compound & space group & functional & result \\
\hline
Y3GaO6 & Cmc21 & r²SCAN shifted to the HSE06 gap & long-wavelength limit of the optical refractive index n∞ 1.91; high-frequency relative permittivity 3.63; index of refraction n for 589 nm light 1.93; birefringence Δn at long wavelengths 0.032; Δn at 589 nm 0.034; Abbe number 46 \\
monoclinic Au2 Cu2 Mn1 & C2/m & r²SCAN & relative change in magnetic moment per unit volumetric strain, (dM/M)/(dV/V) 0.29; bulk modulus of elasticity 142 GPa \\